Calculated properties

Formula & Symmetry & System & Method & Result \\
\hline
BaBi2Al2O7 & R32 & Bi-site Ge (Ge_Bi), 1 of 8 replaced & DFT-PBEsol & substitution energy -0.18 eV \\
Yb3Cu4Si4 & C2/m & neutral antisite Yb on the Cu sublattice (Yb_Cu), calculated in a cell of 33 atoms & DFT-HSE06 & DOS within ~0.4 eV of E_F 0.445 states/eV per atom \\
CaWO4 & P2/c & Ca-site Mg (Mg_Ca), 1 of 4 replaced & DFT-r2SCAN & lattice parameter a 5.029 Å; lattice parameter b 5.810 Å; lattice constant c 5.100 Å; ⟨d_NN⟩ (dopant site, 6-fold coordination) 2.194 Å; ΔV_atom/V_atom -2.505 % \\
cubic BaNbO3 & - & - & DFT-PBEsol & DOS within ~0.4 eV of E_F 0.241 states/eV per atom \\